Computed values

formula, space group, system, experimental value, method, remark, result
InCrO2, R-3m, "Co substituting for Cr, 1 in 7", -, DFT-HSE06, "doubtful: the run may have ended in a false, metastable or unconverged electronic or spin state", computed largest gap near E_F 0.528 eV; computed HOMO-LUMO energy gap ΔE_HL 0.528 eV; total spin magnetic moment of the cell 18 μ_B
Y2MnPt3Al4, No. 21, -, -, r2SCAN+rVV10, -, "near-Fermi-level density of states (DOS, window half-width ≈ 0.4 eV) 0.582 states/eV per atom; degree of spin polarisation around E_F -2.26 %; maximum spin magnetic moment on a single atom 3.757 μ_B"
MoGeO2, No. 166, -, -, PET-MAD-S 1.6 (machine-learned potential), -, isotropic shear modulus μ (Hill approximation) 60.76 GPa; E_VRH 157.6 GPa; C11 225.8 GPa; C12 149.8 GPa; C13 31.02 GPa; C33 289.9 GPa
HfZr4C4, I4/m, "(101) surface, 11.8 Å film", -, r2SCAN+SOC, -, "near-Fermi-level density of states (DOS, window half-width ≈ 0.2 eV) 0.379 states/eV per atom"
CaAuAl, No. 129, -, -, WC, doubtful: it includes the strain energy of another functional's geometry, heat of formation -0.7 eV per atom
ordered CdSe0.875Te0.125, No. 6, "P-on-Se substitution (site 4 of 5), 1 of 14 replaced", -, DFT-HSE06, "doubtful: a missing or small moment may come from starting with too little spin, or none", computed largest gap near E_F 1.098 eV; computed HOMO-LUMO energy gap ΔE_HL 0.000 eV
L12 FePd3, -, -, "ordered moment = 3.1 μB (Cu3Au type, for Fe, atomically ordered, neutron diffraction)", r2SCAN+rVV10, -, "near-Fermi-level density of states (DOS, window half-width ≈ 0.4 eV) 0.719 states/eV per atom; degree of spin polarisation around E_F -42.68 %; maximum spin magnetic moment on a single atom 3.585 μ_B"
Cd4Zn2S3Te3, No. 156, "In-on-Cd substitution (site 2 of 4), 1 of 12 replaced", -, DFT-PBEsol, -, substitution energy 0.8 eV
(100)-oriented Rb2TiF5 surface, No. 71, 10.0-Å-thick slab, -, optB88-vdW, -, electron affinity 1.4 eV
Co3Pt13, No. 38, "neutral Co vacancy defect (next to 2 Co and 10 Pt), 32-atom simulation cell", -, DFT-PBEsol, -, "near-Fermi-level density of states (DOS, window half-width ≈ 0.4 eV) 1.378 states/eV per atom; degree of spin polarisation around E_F -28.56 %; total spin magnetic moment of the cell 16.81 μ_B; maximum spin magnetic moment on a single atom 2.150 μ_B"
ordered InP0.2As0.8, No. 139, -, -, DFT-r2SCAN, -, cell volume per atom 23 Å^3/atom
TaWS3Se, No. 8, "sheet, 3 layers thick", -, rMS-RPBEl, -, "near-Fermi-level density of states (DOS, window half-width ≈ 0.2 eV) 0.464 states/eV per atom"
ordered SnS0.25Se1.75, No. 8, "sheet, 2 layers thick", -, HSE03, -, computed E_g^dir 1.338 eV; hole conductivity effective mass (directional harmonic mean) 0.333 m₀
(110)-oriented Sc2PdAg surface, No. 123, 14.1-Å-thick slab, -, DFT (LDA), -, work function Φ 3.8 eV
γ-CsPbI3, Pnma, "(001) surface, 8.8 Å film", -, DFT-HSE06, -, electron affinity 2.8 eV
(001)-oriented CsVSe2 surface, No. 15, 8.0-Å-thick slab, -, DFT-PBEsol, -, magnetic moment per atom 0.3 μ_B/atom
CrFePd6, No. 123, -, -, MACE-MPA-0 (machine-learned potential), -, cell volume per atom 15 Å^3/atom
Ga3Fe5N, No. 107, -, -, DFT-PBEsol, -, "near-Fermi-level density of states (DOS, window half-width ≈ 0.4 eV) 0.989 states/eV per atom; degree of spin polarisation around E_F -30.17 %; maximum spin magnetic moment on a single atom 1.500 μ_B"
Ti3B2, No. 127, "neutral C interstitial, 30-atom simulation cell", -, HSEsol, -, "near-Fermi-level density of states (DOS, window half-width ≈ 0.4 eV) 0.630 states/eV per atom"
(10-10)-oriented YPtNi surface, No. 189, 11.7-Å-thick slab, -, PET-OMat-S (machine-learned potential), -, surface energy per unit area 1.5 J m-2
(101)-oriented BaLa2O2 surface, No. 139, 4.1-Å-thick slab, -, WC, doubtful, work function Φ 0.8 eV
(11-20)-oriented LiCrSe2 surface, No. 166, 7.3-Å-thick slab, -, DFT-HSE06, doubtful: it includes the strain energy of another functional's geometry, surface energy per unit area 0.8 J m-2
AuAg2In, P4/mmm, "Pb substituting for In, 1 in 8", -, DFT-HSE06, -, substitution energy 0.7 eV
Y6C3BrCl5, No. 8, -, -, DFT (LDA), -, computed bandgap 0.8 eV
AgInGeO4, No. 82, -, -, SOGGA, doubtful, mean electronic dielectric constant ε_∞ 4.274; directionally averaged long-wavelength refractive index 2.067
PdAuSb2, P-3m1, "(10-10) surface, 7.4 Å film", -, r2SCAN+SOC, -, work function Φ 4.8 eV
(101)-oriented SrMnSb2 surface, No. 129, 12.2-Å-thick slab, -, DFT-PBEsol, not the ground state, surface energy per unit area 0.6 J m-2
LaScB2O6, No. 148, "Ba-on-La substitution, 1 of 4 replaced", -, WC, -, total spin magnetic moment of the cell 0.973 μ_B; maximum spin magnetic moment on a single atom 0.052 μ_B
La2AgSi3, No. 187, "neutral La vacancy defect, 24-atom simulation cell", -, DFT-PBEsol, -, "near-Fermi-level density of states (DOS, window half-width ≈ 0.4 eV) 0.608 states/eV per atom"
NiSnBi, R-3m, -, -, DFT-r2SCAN, -, "near-Fermi-level density of states (DOS, window half-width ≈ 0.2 eV) 0.340 states/eV per atom"
Ta2NbW3, Cmmm, "neutral Nb-on-W antisite (next to 2 Nb and 6 Ta), 36-atom cell", -, DFT-PBEsol, -, "near-Fermi-level density of states (DOS, window half-width ≈ 0.4 eV) 0.739 states/eV per atom"
(001)-oriented Ta2WGe3Si3 surface, No. 5, 6.6-Å-thick slab, -, DFT-r2SCAN, -, surface energy per unit area 2.0 J m-2